With r2SCAN+rVV10, we obtain for a surface O atom (bonded to H and 2 Hf; 0.5 Å below the adsorbate-free surface's top heavy atom) beside reacted HCl (split into Cl (on Hf) and H (on O)) on bare amorphous HfO2 (coverage 0.84 per nm²) (remark: one small patch, and a learned potential made the glass; other products may be lower) a bond length d(O-H) of 0.96 Å, a shortest O–Hf bond of 2.17 Å and a d_max(O–Hf) of 2.18 Å.
With r2SCAN+rVV10, we obtain for an O atom (in OH; bonded to H, and to 2 Si of the surface) of reacted H2O2 (split into 2 × OH (on Si)) on chlorine-passivated Si0.5Ge0.5(100)-2×1 surface (one Cl on each dimer atom) (adsorbed at a surface density of 0.82 × 10¹⁴ per cm²) (remark: one random arrangement of the alloy; other products may be lower) a bond length d(O-H) of 0.98 Å, a shortest O–Si bond length to the surface of 1.70 Å, a max. O-Si bond length (adsorbate-substrate) of 2.06 Å and a height above the topmost non-hydrogen atom of the adsorbate-free surface of -2.3 Å.
With r2SCAN+rVV10, we obtain for an O atom (in a molecule with no bond to the surface; bonded to H and C; accepting an H bond from O, donating an H bond to O) of intact adsorbed MeOH on (111) face of TiN with a full O adlayer, one-third H-capped, occupying the positions of the missing next N layer (adsorbed at a surface density of 1.08 × 10¹⁴ per cm²) (remark: an idealized termination) a bond length d(O-H) of 0.98 Å, a bond length d(O-C) of 1.43 Å, a hydrogen-bond distance to the H of the donor O–H group of 1.64 Å, a donated H-bond length (H···O) of 1.85 Å and a height above the topmost non-hydrogen atom of the adsorbate-free surface of 2.2 Å.
With r2SCAN+rVV10, we obtain for an O atom (in ClHOSn; bonded to H and Sn, and to Zn of the surface; donating an H bond to O) of the adsorbed product of the step O-SnCl3* + H2O → O-SnCl2(OH)* + HCl (earlier: SnCl4 binds at O-H and loses Cl as HCl) on hydroxylated wurtzite ZnO(0001) (5.6 bridging OH/nm²) (adsorbed at a surface density of 0.92 × 10¹⁴ per cm²) (remark: the slab has an unscreened polarization field; the product may have lower forms) a bond length d(O-H) of 0.99 Å, a bond length d(O-Sn) of 2.09 Å, an interatomic distance of the O-Zn bond (adsorbate to substrate) of 2.01 Å, a donated H-bond length (H···O) of 1.79 Å and a height above the topmost non-hydrogen atom of the adsorbate-free surface of 0.8 Å.